DFT results

LiCuCr<sub>4</sub>Te<sub>8</sub> (space group F-43m, #216) / r2SCAN meta-GGA / highest magnetic moment on any atom 3.10 μB / saturation magnetisation μ_0M_s 0.35 T / absolute spin polarisation at the Fermi level 35 % / energy by which FM order is favored over the best competing order 26 meV per magnetic atom
TaWSi<sub>4</sub> (space group P4/nmm, #129) / Meep, on r2SCAN / 365 nm extinction ratio as a wire-grid polarizer 55.3 dB / WGP transmission T (λ = 365 nm) 58 %
LaMg<sub>2</sub>VN<sub>4</sub> (space group P3<sub>1</sub>21, #152) / r2SCAN meta-GGA / heat of formation -1.27 eV per atom
Y3SiSe2 (space group Immm), spin-orbit: if heavy / r2SCAN meta-GGA / ρ<sub>ph</sub>(300 K) along the best-conducting direction (r2SCAN, SOC-corrected where applicable) 17.06 uOhm cm / maximum-to-minimum directional resistivity ratio from r2SCAN with any spin-orbit coupling correction 1.22 / phonon-limited resistivity at 77 K from the Ziman formula (r2SCAN, including any spin-orbit correction) 2.78 uOhm cm / phonon-limited TCR at 300 K (r2SCAN, including any SOC correction) 0.369 % per K / Drude momentum relaxation time of electrons at 300 K in r2SCAN, with any spin-orbit coupling correction included 15.6 fs / ω<sub>p</sub> (r2SCAN + SOC correction, if any) 4.02 eV